{"compound": "AlBa2", "space_group": "C2/m", "method": "r²SCAN+rVV10", "remark": "doubtful: it includes the strain energy of another functional's geometry", "enthalpy of formation [eV/atom]": -0.12}
{"compound": "K2SBr5Cl", "space_group": "I4mm", "method": "MS0", "enthalpy of formation [eV/atom]": -0.90}
{"compound": "strontium trisulfide", "space_group": "P-421m", "method": "PET-MAD-S 1.6 (machine-learned potential)", "enthalpy of formation [eV/atom]": -1.24}
{"compound": "NiCoZr2Ge2", "space_group": "Pmc21", "method": "r²SCAN+rVV10", "enthalpy of formation [eV/atom]": -0.76}
{"compound": "Al2Zn3Mg2", "space_group": "C2/m", "method": "optB88-vdW", "remark": "doubtful: it includes the strain energy of another functional's geometry", "enthalpy of formation [eV/atom]": 0.00}
{"compound": "Cs2GeBr4ClI", "space_group": "I4mm", "method": "PET-OMat-S (machine-learned potential)", "enthalpy of formation [eV/atom]": -1.27}
{"compound": "Cu7Ni5", "space_group": "P3m1", "method": "SevenNet-0 (machine-learned potential)", "enthalpy of formation [eV/atom]": 0.03}
{"compound": "Sr4As2Te", "space_group": "Fd-3m", "method": "PET-OMAD-S (machine-learned potential)", "enthalpy of formation [eV/atom]": -1.22}
{"compound": "Hf2Zr2VN5", "space_group": "C2/m", "method": "r2SCAN", "enthalpy of formation [eV/atom]": -1.78}
{"compound": "IrCo7Ti8", "space_group": "I4/mmm", "method": "HSE06", "remark": "doubtful: it includes the strain energy of another functional's geometry", "enthalpy of formation [eV/atom]": -0.63}
{"compound": "Ga2S3", "space_group": "Cmc21", "method": "PET-OMAD-S+D3(BJ) (machine-learned potential)", "enthalpy of formation [eV/atom]": -0.76, "experiment": "Ga2S3 (Cc): formation enthalpy = -516.3 kJ/mol (298 K)"}
{"compound": "ZnCuOS", "space_group": "P3m1", "method": "r2SCAN", "remark": "doubtful: it includes the strain energy of another functional's geometry", "enthalpy of formation [eV/atom]": -0.84}
{"compound": "Sr6SeTe5", "space_group": "C2/m", "method": "HSE06", "enthalpy of formation [eV/atom]": -2.00}
{"compound": "Ga6In3TlMg6", "space_group": "C2", "method": "PBEsol", "enthalpy of formation [eV/atom]": -0.07}
{"compound": "Ag6SiGeTe8", "space_group": "Pm", "method": "r2SCAN", "enthalpy of formation [eV/atom]": -0.09}
{"compound": "SnAu3La3Mg2", "space_group": "Amm2", "method": "r²SCAN+SOC", "remark": "doubtful: it includes the strain energy of another functional's geometry", "enthalpy of formation [eV/atom]": -0.83}
{"compound": "Bi2Se3O10", "space_group": "C2/c", "method": "SevenNet-0 (machine-learned potential)", "enthalpy of formation [eV/atom]": -0.99}
{"compound": "HfTiPt2Se6Te2", "space_group": "P1", "method": "HSE06+D3(BJ)", "remark": "doubtful: it includes the strain energy of another functional's geometry", "enthalpy of formation [eV/atom]": -0.77}
{"compound": "Ag2CdSnS3Se", "space_group": "Cm", "method": "PBEsol", "enthalpy of formation [eV/atom]": -0.34}
{"compound": "CsAuTe", "space_group": "Pmma", "method": "PET-OMat-S (machine-learned potential)", "enthalpy of formation [eV/atom]": -0.75}
{"compound": "ZnCaAs", "space_group": "C2/m", "method": "HSE06", "enthalpy of formation [eV/atom]": -0.85}
{"compound": "Sr3Cu3Zn8", "space_group": "Immm", "method": "SevenNet-l3i5 (machine-learned potential)", "enthalpy of formation [eV/atom]": -0.19}
{"compound": "Ag12CuZn2", "space_group": "Immm", "method": "PBEsol", "enthalpy of formation [eV/atom]": 0.00}
{"compound": "Ni9Si2Sb", "space_group": "P4/mmm", "method": "LDA", "enthalpy of formation [eV/atom]": -0.36}